MoW5Ta4 [P4/mmm, #123], (110)-oriented surface, 6.8 Å thick by DFT-PBEsol → density of states within about 0.2 eV of the Fermi level 0.966 states/eV per atom
Zr2Sn [I4/mmm] by DFT-HSE06 → density of states within about 0.2 eV of the Fermi level 0.371 states/eV per atom, mean Fermi velocity 3.428 10⁵ m/s
RhPt4Al5 [P4/m], (101) surface, 11.3 Å film by DFT-PBEsol → density of states within about 0.2 eV of the Fermi level 0.429 states/eV per atom
Pd3Au2In2Sn [R3m] by DFT-HSE06 → density of states within about 0.2 eV of the Fermi level 0.292 states/eV per atom
Ti3HfP2 [I4mm, #107], (100)-oriented surface, 7.2 Å thick by r²SCAN+SOC → density of states within about 0.2 eV of the Fermi level 0.986 states/eV per atom
AuZr4As [P4/mcc, #124], (101)-oriented surface, 4.2 Å thick by DFT (LDA) → density of states within about 0.2 eV of the Fermi level 1.163 states/eV per atom
BaSrMgPd [R3m], (11-20) surface, 11.4 Å film by AM05 → density of states within about 0.2 eV of the Fermi level 0.562 states/eV per atom
RuV8 [I4/mmm, #139], (110)-oriented surface, 6.3 Å thick by DFT-HSE06 (remark: doubtful) → density of states within about 0.2 eV of the Fermi level 0.831 states/eV per atom